Simulation summary

[DD-PBE0] N_O in a-InGaZnO₄, O site originally coordinated by Ga (1.89 Å), two Zn (2.07 and 2.15 Å) and In (2.13 Å) (remark: a learned potential made the glass; not checked against measurements, and a related check on crystals missed; one site in one model): (-/+) thermodynamic transition level below the conduction band edge = 1.04 eV, (-/+) thermodynamic transition level above the valence band edge = 2.39 eV